When BaLa2Mn3O9 [P-3c1, no. 165] is calculated with r²SCAN+U, the electrons per atom (filled shells, Ba 5p) is 5.9, the band centre from the Fermi level (filled shells, Ba 5p) is -11.38 eV, the electrons per atom (filled shells, La 5d) is 1.1, the band centre from the Fermi level (filled shells, La 5d) is -3.96 eV, the electrons per atom (filled shells, La 4f) is 0.2 and the band centre from the Fermi level (filled shells, La 4f) is -3.07 eV.
We ran r²SCAN+rVV10 on Ba(OH)At [Pnma, no. 62] and found that its electrons per atom (filled shells, At 6p) is 5.7 and its band centre from the valence band top (filled shells, At 6p) is -0.91 eV.
We ran r2SCAN meta-GGA on CoMnFeS4 [P4122] and found that its electrons per atom (filled shells, Co 3d) is 7.5, its band centre from the Fermi level (filled shells, Co 3d) is -2.75 eV, its electrons per atom (filled shells, Mn 3d) is 5.3, its band centre from the Fermi level (filled shells, Mn 3d) is -3.50 eV, its electrons per atom (filled shells, Fe 3d) is 6.2 and its band centre from the Fermi level (filled shells, Fe 3d) is -4.19 eV.
We ran r2SCAN meta-GGA on Y3PtSn2 [Pnma] and found that its electrons per atom (filled shells, Y 4d) is 2.0, its band centre from the Fermi level (filled shells, Y 4d) is -2.14 eV, its electrons per atom (filled shells, Pt 5d) is 9.0, its band centre from the Fermi level (filled shells, Pt 5d) is -3.75 eV, its electrons per atom (filled shells, Sn 5s) is 1.4 and its band centre from the Fermi level (filled shells, Sn 5s) is -7.67 eV.
We ran r2SCAN meta-GGA on Ba4AgGa3 [Pmm2] and found that its electrons per atom (filled shells, Ga 4p) is 2.9 and its band centre from the Fermi level (filled shells, Ga 4p) is -1.51 eV.
We ran r²SCAN+rVV10 on AuTe2Cl [Cmcm] and found that its electrons per atom (filled shells, Au 5d) is 9.5, its band centre from the Fermi level (filled shells, Au 5d) is -4.99 eV, its electrons per atom (filled shells, Te 5s) is 1.9, its band centre from the Fermi level (filled shells, Te 5s) is -11.98 eV, its electrons per atom (filled shells, Te 5p) is 3.9 and its band centre from the Fermi level (filled shells, Te 5p) is -3.85 eV.
We ran r2SCAN meta-GGA on Fe3Cr12S20 [P-1, no. 2] and found that its electrons per atom (filled shells, Fe 3d) is 6.4, its band centre from the Fermi level (filled shells, Fe 3d) is -3.37 eV, its electrons per atom (filled shells, Cr 3d) is 4.7, its band centre from the Fermi level (filled shells, Cr 3d) is -3.00 eV, its electrons per atom (filled shells, S 3p) is 4.7 and its band centre from the Fermi level (filled shells, S 3p) is -4.17 eV.
We ran r2SCAN meta-GGA on VCo3In2 [P4/mmm, no. 123] and found that its electrons per atom (filled shells, V 3d) is 3.9, its band centre from the Fermi level (filled shells, V 3d) is -2.42 eV, its electrons per atom (filled shells, Co 3d) is 7.9, its band centre from the Fermi level (filled shells, Co 3d) is -2.11 eV, its electrons per atom (filled shells, In 5s) is 1.1 and its band centre from the Fermi level (filled shells, In 5s) is -6.68 eV.
We ran r2SCAN meta-GGA on Ca2CuP2 [C2/m, no. 12] and found that its electrons per atom (filled shells, Cu 3d) is 9.8, its band centre from the Fermi level (filled shells, Cu 3d) is -4.05 eV, its electrons per atom (filled shells, P 3p) is 4.6 and its band centre from the Fermi level (filled shells, P 3p) is -3.36 eV.
When ordered Hf0.2Ti0.8In [P4/mmm, no. 123] is calculated with r2SCAN meta-GGA, the electrons per atom (filled shells, Hf 5d) is 3.1, the band centre from the Fermi level (filled shells, Hf 5d) is -1.85 eV, the electrons per atom (filled shells, Ti 3d) is 2.9, the band centre from the Fermi level (filled shells, Ti 3d) is -1.39 eV, the electrons per atom (filled shells, In 5s) is 1.1 and the band centre from the Fermi level (filled shells, In 5s) is -6.37 eV.
We ran r2SCAN meta-GGA on Y5MgAl3 [P63/mcm, no. 193] and found that its electrons per atom (filled shells, Y 4d) is 2.1, its band centre from the Fermi level (filled shells, Y 4d) is -1.48 eV, its electrons per atom (filled shells, Al 3p) is 2.5 and its band centre from the Fermi level (filled shells, Al 3p) is -1.57 eV.
We ran r2SCAN meta-GGA on HfMnFe4 [F-43m] and found that its electrons per atom (filled shells, Hf 5d) is 3.3, its band centre from the Fermi level (filled shells, Hf 5d) is -1.99 eV, its electrons per atom (filled shells, Mn 3d) is 5.7, its band centre from the Fermi level (filled shells, Mn 3d) is -1.90 eV, its electrons per atom (filled shells, Fe 3d) is 6.8 and its band centre from the Fermi level (filled shells, Fe 3d) is -1.98 eV.